* reaction Ni(CH2CHCH2)(Cp)* → Ni(CH2CHCH2)* + (Cp)* on Ni/Si-terminated NiSi(111) precovered with 13.0 Si per nm², 1.16 nm² cell: harmonic transition-state theory on RPBE//rev-vdW-DF2 (remark: DFT didn't follow the whole path; the reactant is unbound in this method, so this means little) log10 of the forward rate constant in s⁻¹ (200 °C) 5.1, log10 of the forward rate constant in s⁻¹ (300 °C) 6.6, log10 of the forward rate constant in s⁻¹ (400 °C) 7.7
* reaction Mo((CH3)3CNH)((CH3)3CN)(NH3)* → Mo((CH3)3CN)2(NH3)* + H* on Mo/N-terminated β-Mo2N(001): harmonic transition-state theory on rev-vdW-DF2 (remark: this method missed its lab check on barriers; the program warned about an electronic state; the barrier may be too low, as DFT didn't follow the whole path) log10 of the forward rate constant in s⁻¹ (200 °C) 4.2, log10 of the forward rate constant in s⁻¹ (300 °C) 5.8, log10 of the forward rate constant in s⁻¹ (400 °C) 6.9, log10 of the backward rate constant in s⁻¹ (300 °C, per site at unit coverages) 2.2
* the reaction HCO* → CO* + H* on Mo/Si-terminated tetragonal MoSi2(110): harmonic transition-state theory on r²SCAN+rVV10//rev-vdW-DF2 (remark: the same calculation in rev-vdW-DF2 missed its lab check on barriers) log10 of the forward rate constant in s⁻¹ (200 °C) 2.0, log10 of the forward rate constant in s⁻¹ (300 °C) 4.1, log10 of the forward rate constant in s⁻¹ (400 °C) 5.6, log10 of the backward rate constant in s⁻¹ (300 °C, per site at unit coverages) 0.7
* reaction Rh(acac)(CO)* → Rh(acac)* + CO* on Rh(111), acac: acetylacetonate: harmonic transition-state theory on RPBE//rev-vdW-DF2 log10 of the forward rate constant in s⁻¹ (200 °C) 8.9, log10 of the forward rate constant in s⁻¹ (300 °C) 9.7, log10 of the forward rate constant in s⁻¹ (400 °C) 10.2, log10 of the backward rate constant in s⁻¹ (300 °C, per site at unit coverages) 11.6
* reaction Ru(dmbd)* → Ru* + dmbd* on Ru(0001), dmbd: 2,3-dimethylbutadiene: harmonic transition-state theory on rev-vdW-DF2 (remark: this method missed its lab check on barriers; DFT didn't follow the whole path) log10 of the forward rate constant in s⁻¹ (200 °C) 4.7, log10 of the forward rate constant in s⁻¹ (300 °C) 5.8, log10 of the forward rate constant in s⁻¹ (400 °C) 6.7, log10 of the backward rate constant in s⁻¹ (300 °C, per site at unit coverages) 5.1
* reaction MoO2I2* + B* → MoO2I* + BI* on the Mo(110) surface: harmonic transition-state theory on rev-vdW-DF2 (remark: this method missed its lab check on barriers) log10 of the forward rate constant in s⁻¹ (200 °C, per site at unit coverages) 1.7, log10 of the forward rate constant in s⁻¹ (300 °C, per site at unit coverages) 3.7, log10 of the forward rate constant in s⁻¹ (400 °C, per site at unit coverages) 5.1
* the reaction cod* → cyclo[CCH2CH2CHCHCH2CH2CH]* + H* on Ir(111), cod: 1,5-cyclooctadiene: harmonic transition-state theory on optB88-vdW//rev-vdW-DF2 (remark: the same calculation in rev-vdW-DF2 missed its lab check on barriers) log10 of the forward rate constant in s⁻¹ (200 °C) 11.3, log10 of the forward rate constant in s⁻¹ (300 °C) 11.5, log10 of the forward rate constant in s⁻¹ (400 °C) 11.7, log10 of the backward rate constant in s⁻¹ (300 °C, per site at unit coverages) 7.5, log10 of the reaction probability per collision from the gas (300 °C) 0.0
* the reaction Ti(N(CH3)2)2* → Ti(N(CH3)2)* + N(CH3)2* on Si/Ti-terminated Ti5Si3(0001): harmonic transition-state theory on RPBE//rev-vdW-DF2 (remark: its magnetic state may differ from rev-vdW-DF2's; the program warned about an electronic state) log10 of the forward rate constant in s⁻¹ (200 °C) 6.8, log10 of the forward rate constant in s⁻¹ (300 °C) 7.8, log10 of the forward rate constant in s⁻¹ (400 °C) 8.6